formula, symmetry, case, method, remark, "solution energy (Ta-rich, Y from bulk Y) [eV]", "solution energy (N-rich, Y from bulk Y) [eV]"
Ta₂N, "P3̄1m, no. 162", "Y replacing Ta, rich limits set by the pure elements or spontaneous vacancies, ignoring other compounds", RPBE on r2SCAN geometries, not checked against measurements, 0.50, -0.67